alpha-Na₃UO₄ by r2SCAN+U → maximum spin moment within an atomic sphere 0.87 μ_B